Calculated properties

Calculations on a (010) film of FePd5 (about 11 Å thick, with Pt for the outermost Pd) with HSE03 yield a spin polarisation of the electronic states near the Fermi level of -44.30 % and a maximum spin magnetic moment on a single atom of 3.810 μ_B.
Calculations on the Cr_Co defect in hexagonal Co3Si in P63/mmc (substitution level 1/18) with r2SCAN+rVV10 (remark: doubtful: the cells may be in different spin or electronic states, so their differences needn't come from the stated change) yield a DOS near E_F (about ±0.4 eV) of 0.902 states/eV per atom.
With PBEsol, we obtain for tetragonal FeCu4Pd4 in I4/mmm a V/N of 12.9 Å3/atom.
With r2SCAN, we obtain for orthorhombic WSi3C4 in Fmm2 (remark: doubtful: the cells may be in different spin or electronic states, so their differences needn't come from the stated change) a DOS near E_F (about ±0.4 eV) of 0.500 states/eV per atom.
Calculations on Fe substituting for In (next to 4 Sb) in In5P2AsSb2 in F222 (1 in 15) with AM05 (remark: doubtful: the moment doesn't fit the electron count, so bands are partly filled on this k-mesh) yield a total spin moment m_s of the cell of 3.736 μ_B and a maximum spin magnetic moment on a single atom of 2.926 μ_B.
Calculations on the neutral V_N defect in orthorhombic GaBNP in Pmc21 (32-atom supercell, referenced to the pure elements) with PBEsol yield an E_f of 2.70 eV.
With r2SCAN, we obtain for Yb6O6Se2S in P-31m (remark: doubtful: two programs disagree under PBEsol; 4f levels left out) a calculated bandgap energy of 2.75 eV.
Calculations on the (001) face of monoclinic CsAlSe2 in C2/c (5.5 Å thick film) with rSCAN (remark: doubtful: it includes the strain energy of another functional's geometry) yield a γ_surf of 0.40 J m-2.